Calculated properties

| Formula | Space group | Case | Functional | Average nearest-neighbour interatomic distance [Å] | avg. NN distance at the Sn site (6 neighbors) [Å] |
|---|---|---|---|---|---|
| HfSnS3Se | Cm, #8 | fixed HfPtS3Se cell | r²SCAN+D3(BJ) | 2.555 | 2.596 |